We ran DFT-r2SCAN on monoclinic Ca3Nb2O8 in C2/m, No. 12 and found that its Nb-site bond length averaged over the 4 nearest neighbours is 1.850 Å.

We ran r2SCAN+SOC on CuBiOTe in P4/nmm (+1.5% uniaxial strain along [100]) and found that its N(E) within ~0.2 eV of E_F is 0.102 states/eV per atom.